DFT results

TiO2:La,W (rutile, 2 La_Ti + 1 W_Ti in 16 f.u.), lowest-energy ordering found, stress-free lattice, symmetry P1, ideal rutile axes chosen so that a ≤ b, single domain, mechanically clamped response at 0 K
functional: DFT-PBEsol
remark: the same calculation in r2SCAN+rVV10 missed its lab check; the rutile cell is partly reconstructed; the rutile cell can't hold a distortion that may lower it; the cell is polar, so this may be a frozen ferroelectric's response; undoped rutile TiO2 comes out much too soft
minimum principal static relative permittivity: 29.5
middle eigenvalue of ε_static: 62.3
static relative permittivity εr (maximum principal value): 74.2

amorphous Ga-Zn oxide (Ga:Zn = 1:1), Ga atom (bonded to 4 O at 1.80 to 1.88 Å), defect-free, quenched sample 4
functional: r2SCAN with semicore states
remark: such values missed their lab check; a learned potential made the glass; the sign means little, as η is near 1
⁷¹Ga C_Q: 10.7 MHz

polar orthorhombic (Pca21) Hf0.75Zr0.25O2 with Sr on 6.25% of the cation sites and compensating vacancies on 3.12% of the O sites, stress-free, one quasi-random Hf23Zr7Sr2O62 cell, uniform polarization reversal through the tetragonal structure
functional: HSE06 on r2SCAN+rVV10 geometries
remark: the tetragonal structure is distorted
computed band-gap energy (at the transition state): 5.2 eV

tantalum nitride (TaN) (P-6m2, hexagonal), vacancy-mediated migration of Au, replacing nitrogen, with a nitrogen-site vacancy as its partner
functional: RPBE on r2SCAN geometries
remark: the same calculation in r2SCAN missed its lab check; may not be converged with the cell's size
diffusion activation energy at constant vacancy concentration: 2.84 eV

homogeneous gas reaction ScBr3 + CH3 → ScBr2 + CH3Br (abstraction route)
functional: r2SCAN-D4//ωB97X-D3(BJ)
remark: the same calculation in ωB97M-V missed its lab check on activation energies; the saddle lies below the separated products
enthalpy of the doublet transition state relative to the separated reactants at 298 K: 54.0 kJ/mol

an extra O atom in amorphous Ta50Si20N30, mean over cells, without zero-point energy
functional: RPBE on rescaled r2SCAN geometries
remark: not checked against measurements; a most stable site has a host atom moved to another place, and a lower one may have been missed; the glass itself settled at a site, which makes this unsure; a site's energy may be too low, if the glass itself settled; for H in metallic glasses such barriers are mostly above the measured ones; a learned potential made the glass
diffusivity activation energy (Ea): 2.30 eV

amorphous In-Ga-Zn oxide (In:Ga:Zn = 1:1:4), In atom (bonded to 5 O; 3.78 Å from the defect) at an O vacancy holding one H (charge -1; as H on metal; the missing O was bonded to 1 In and 3 Zn; nearest metals Zn at 1.7 Å, Zn at 1.9 Å, Zn at 2.0 Å, In at 2.4 Å and Zn at 3.6 Å)
functional: DFT-r2SCAN
remark: not checked against measurements; a learned potential made the glass; it may ionize in a larger cell; metals trap two of the electrons, and in HSE06 such forms are almost never as stable as charge +1; includes a lasting rearrangement of the glass; without the cell's charged background, about 0.2 eV higher per unit of positive charge; with the core hole its sign may differ
initial-state contribution to the In 1s binding energy shift from the average over In atoms in the defect-free film: 0.19 eV
initial-state In 1s core-level binding energy shift relative to the same atom in the defect-free structure: 0.06 eV

hafnium oxide (HfO2) (Pca2_1, orthorhombic), Sr–Sr complex (Sr_{Hf}–Sr_{Hf}), charge -1, spin 1/2, about C1 symmetry, nucleus: Hf with 7 O at 2.04 to 2.22 Å, 2.1 Å from the atom with the most spin
functional: DFT-HSE06
remark: the electron may be partly the host's own; the isotropic part lacks core polarization
smallest-magnitude principal value of the ¹⁷⁷Hf hyperfine tensor: -22.6 MHz
principal component of A(¹⁷⁷Hf) with the second-largest magnitude: -24.7 MHz
hafnium-177 hyperfine interaction tensor eigenvalue farthest from zero: -26.6 MHz

4H-silicon carbide (P6_3mc, hexagonal), F–Al complex (F_{C}–Al_{Si}), 4H polytype, charge +1, spin 1/2, on the hexagonal site of Si and the quasi-cubic site of C, about Cs symmetry, nucleus: Si with 4 C at 1.84 to 1.90 Å, 3.15 Å from the atom with the most spin
functional: PBEsol on HSE06 geometries
remark: this charge is never the stable one
N↑ − N↓ in the atom's Voronoi cell: 0.019 electrons

loss of one H atom from adsorbed CH2CHCHCO to the Al/Ru-terminated RuAl(110) surface, leaving CH2CCHCO* and H*
functional: r2SCAN+rVV10//rev-vdW-DF2
remark: the same calculation in rev-vdW-DF2 missed its lab check; the slab's lower magnetic state isn't used
activation energy from the adsorbed reactant: 0.75 eV
transition-state level on the energy profile, with the gas-phase reactant as zero: -2.46 eV

Rh(111) with no preadsorbed species, loss peak (mostly the C-H stretch of CH3 bonded to two Rh; the higher in wavenumber of 2 such) in the infrared difference spectrum (after less before, reacting groups only, field normal to the surface, 20 cm-1 line width) of the step Me* + H* → CH4 (earlier: CH4 dissociates at a bond to H), 1.0 nm² per periodic cell
functional: r2SCAN+rVV10
remark: not checked against measurements; the product may have lower forms
IR int. loss (normalized per cell, height-matched single line): 1.2 km/mol

Si(110), with one H on each top Si atom, after replacing 2.4 H per nm² by I, 1.25 nm² cell
functional: r2SCAN+rVV10
remark: from a provisional projection
arithmetic mean of the I-Si ICOHP over added I atoms bonded to 1 Si: -5.14 eV
average I–Si ICOBI of added I atoms coordinated to 1 Si: 0.92

zircon-type hafnium silicate, vacancy–Ti complex (V_{O}–Ti_{Hf}), charge -1, spin 1/2, about Cs symmetry, nucleus: Si with 3 O at 1.68 to 1.69 Å, 3.37 Å from the atom with the most spin
functional: r2SCAN on HSE06 geometries
remark: the isotropic part lacks core polarization
isotropic hyperfine constant a(²⁹Si): 44.1 MHz
anisotropic part b of the silicon-29 hyperfine interaction (where A∥ = a + 2b): 1.51 MHz

amorphous In-Zn oxide (In:Zn = 1:3), O atom (bonded to 1 In and 3 Zn; 3.03 Å from the defect) at an O vacancy holding one H (charge -1; as H on metal; the missing O was bonded to 1 In and 3 Zn; nearest metals Zn at 1.5 Å, Zn at 1.9 Å, In at 2.2 Å, Zn at 2.7 Å and Zn at 2.9 Å)
functional: DFT-r2SCAN
remark: such values missed their lab check; a learned potential made the glass; it may ionize in a larger cell; metals trap two of the electrons, and in HSE06 such forms are almost never as stable as charge +1; the sign means little, as η is near 1
¹⁷O quadrupole coupling constant (C_Q): -2.90 MHz
electric field gradient asymmetry parameter: 0.91

Ni3Al (Pm-3m), I trapped at a vacancy of Al, I next to 12 Ni
functional: DFT-r2SCAN
remark: run without spin, though r2SCAN would give the crystal moments
shortest I-Ni interatomic distance: 2.56 Å
distance from I to the nearest ideal Al lattice site (vacant): 0.00 Å

amorphous In-Ga-Zn-O (In:Ga:Zn = 3:1:1), In atom (bonded to 4 O at 1.99 to 2.10 Å), defect-free quenched configuration #6
functional: r2SCAN with semicore states
remark: such values missed their lab check, which had only other elements; a learned potential made the glass
nuclear quadrupole interaction constant C_Q(¹¹⁵In): -289 MHz

β-silicon nitride, Hf–B complex (Hf_{Si}–B_{Si}), charge-state-specific ground-state geometry
functional: DD-r2SCAN
remark: the supercell may bias an open shell's anisotropy; not checked against measurements
lowest principal value of the force dipole tensor at defect charge q = 0 (positive when it dilates the crystal): 1.2 eV
middle principal value of the elastic dipole tensor Pij at q = 0 (positive = expands the crystal): 5.4 eV
P1 in the 0 charge state (elastic dipole principal values ordered P1 ≥ P2 ≥ P3, positive for dilatation of the crystal): 15.6 eV

monoclinic zirconia (P2_1/c, monoclinic), Cl–C complex (Cl_{O}–C_{O}), +3 charge state, on the oxygen site with 3 zirconium neighbors between 2.05 and 2.16 Å
functional: DFT-r2SCAN
remark: such values missed their lab check, which had only other elements
Zr 3d initial-state CLS (binding-energy scale, perfect-crystal reference) of one atom at a distance of 1.9 Å from the defect centre: 0.55 eV
Zr 3d initial-state CLS (binding-energy scale, perfect-crystal reference) of one atom at a distance of 2.3 Å from the defect centre: 0.78 eV
Zr 3d initial-state CLS (binding-energy scale, perfect-crystal reference) of one atom at a distance of 2.6 Å from the defect centre: 0.28 eV
Zr 3d initial-state CLS (binding-energy scale, perfect-crystal reference) of one atom at a distance of 3.4 Å from the defect centre: 0.75 eV
Zr 3d initial-state CLS (binding-energy scale, perfect-crystal reference) of one atom at a distance of 3.8 Å from the defect centre: 0.30 eV
Zr 3d initial-state CLS (binding-energy scale, perfect-crystal reference) of one atom at a distance of 4.4 Å from the defect centre: 0.58 eV

SiO2 on polar GaN surfaces, Ga atom (bonded to 2 O at 1.81 to 1.85 Å, 1 N at 2.20 Å and 1 Si at 2.48 Å; 1.3 Å from the defect's centre; 1.4 Å into the amorphous SiO2 from the interface at the N face (000-1) of GaN) at an O vacancy (charge 0; 1.7 Å into the amorphous SiO2 from the interface at the N face (000-1) of GaN) in a stack
functional: HSE06 ΔSCF
remark: atoms' shifts narrowly missed their lab check; one small model of the interface; includes this model's interface dipole
Ga 2p BE shift (reference: mean line position inside defect-free GaN): -0.21 eV

bare (111)-oriented iridium surface, ordered monolayer of the phosphonic acid C8H19O3P (R-PO(OH)2 → RPO3* + H2, R = octyl), coverage 3.93 molecules nm⁻², 1 per surface cell
functional: optB88-vdW on rev-vdW-DF2 geometries
remark: not checked against measurements; a thicker slab probably binds a little more strongly
monolayer formation energy per molecule from the uncoated substrate and the vapor (negative values favorable): -1.77 eV

Ge3≡Ge• dangling bond near the GeO2/Ge(001) interface, 1.5 Å into the Ge from interface 2, total charge 0, reaction: Ge-H + HF → Ge-F + H2
functional: HISS + transition-state theory with a kT/h prefactor
remark: one path at one site in one model; not checked against measurements
log10 of the ZPE-corrected reverse rate constant in s⁻¹ at 125 °C: -9.7
log10 of the ZPE-corrected reverse rate constant in s⁻¹ at 400 °C: -0.2

cobalt disilicide (CoSi2) (Fm-3m, cubic), B trapped at a vacancy of Co, B adjacent to 8 Si
functional: PBEsol on rescaled r2SCAN geometries
remark: not checked against measurements; the lowest interstitial has a host atom off its site, which may take a high barrier to reach; in the undisturbed crystal it would dissolve less, bind to vacancies much more strongly and perhaps move faster
interstitial B–vacancy binding energy without zero-point correction (positive = attractive): 1.36 eV
trapping energy of interstitial boron at the vacancy (positive if trapping is favourable, including r2SCAN zero-point energy): 1.36 eV

H-terminated Si0.5Ge0.5(100)-(2×1) (one H per dimer atom), band of the C-H stretch of CH2 bonded to C and N (mixed with the symmetric C-H stretch of CH3 bonded to N; the lower in wavenumber of 2 such; 3 modes per cell) at the reacting site after the step Si-H* + Hf(NEtMe)4 → Si-Hf(NEtMe)3* + HNEtMe, 1.2 nm² per periodic cell
functional: r2SCAN+rVV10
remark: one random arrangement of the alloy; the product may have lower forms
average interatomic distance in the bonds that stretch: 1.102 Å
longitudinal Cartesian force constant between the bonded atoms: 27.2 eV/Å²
relative contribution of the named vibration to the band: 66 %

amorphous In-Ga oxide (In:Ga = 2:1), Ga atom (bonded to 4 O at 1.85 to 1.92 Å), defect-free, quenched sample 5
functional: r2SCAN with semicore states
remark: such values missed their lab check; a learned potential made the glass
⁷¹Ga C_Q: 20.5 MHz

wurtzite aluminum nitride, Ta atom occupying an Al lattice site, spin magnetic moments of 2 and 3 μB in charge states 0 and -1, respectively
functional: DFT-HSE06
remark: the carrier changes its orbital on the way; such barriers missed their lab check, and real ones can be far lower
classical activation energy for electron capture at charge 0, from the CC diagram: 0.08 eV
Marcus electron-capture barrier, q = 0: 0.09 eV

AlH3(N(CH3)3) adsorbed on Mo(110) precovered with 2.3 (Cp) per nm², 1.75 nm² cell
functional: rev-vdW-DF2
remark: this method missed its lab check on clean surfaces; it may split as it lands
adsorption energy, with more negative values meaning stronger binding: -3.27 eV

Sb2Te3, recoiling Sb atom, tetradymite structure, bonded to 6 Te, 140-atom cell at 0 K, at r2SCAN+rVV10's lattice, kicked about 3° off [0001], 53° from pointing at a bonded neighbour, on a line that passes 2.2 Å from the Te atom 4.8 Å ahead
functional: r2SCAN molecular dynamics
remark: not checked against measurements; from the kinematics of one head-on collision with a free atom
kinematic threshold energy Eth of incident Xe ions for any lasting lattice damage: 4.20 eV
electron beam energy threshold for any lasting displacement damage: 195 keV

Au on Si's site with added H near the interface of SiO2 on Si0.75Ge0.25(001) strained to Si, Si0.75Ge0.25 side of interface 1, d = 3.6 Å
functional: HISS
remark: one site in one model; not checked against measurements
thermodynamic charge-state transition energy (0/-1) from the valence band top of Si0.75Ge0.25: 0.48 eV
thermodynamic charge-state transition energy (-1/-2) from the valence band top of Si0.75Ge0.25: 1.08 eV

OH-terminated α-cristobalite SiO2(101) with 4.9 single Si-OH groups per nm², band of the Si-O stretch of OH bonded to Hf and Si (mixed with the motion of the slab's own bonds; one mode per cell) at the reacting site after the step B-O-H* + HfCl4 → B-O-HfCl3* + HCl (earlier: BCl3 binds at O-H and loses Cl as HCl, then H2O replaces the grafted group's Cl with OH, releasing HCl (twice)), 1.6 nm² per periodic cell
functional: DFT-PBEsol
remark: not checked against measurements; the product may have lower forms; rough, from few k-points
total in-plane IR intensity per cell (both components added): 120 km/mol

perovskite-type CaTiO3 in which cadmium replaces 1 of the calcium atoms in 8 formula units, unstressed, space group Pm
functional: HSE06 on r2SCAN+rVV10 geometries
remark: not checked against measurements
computed band-gap energy: 4.0 eV

otherwise clean AlSb(110), reaction C2H5* → C2H5(g) (desorption of a radical) at a surface Al atom, a neighbouring Sb bears nothing, 1.61 nm² cell
functional: HSE06-D3(BJ)//r2SCAN+rVV10
remark: not checked against measurements
E_des: 1.66 eV

crystalline Si3Ge (P-4m2) with 7.5×10²⁰ cm⁻³ of S impurities at 2.08% Si-site occupancy, chemically ordered alloy, supercell of neutral dopants, mm2 dopant site with 2 Si and 2 Ge nearest neighbors, lattice constants from undoped r2SCAN, SOC not included
functional: LAK on r2SCAN geometries
remark: not checked against measurements; another form is close in energy, and other methods may prefer it; its carriers are neither clearly free nor bound
computed doping-induced band gap change between the host-like band edges: 0.016 eV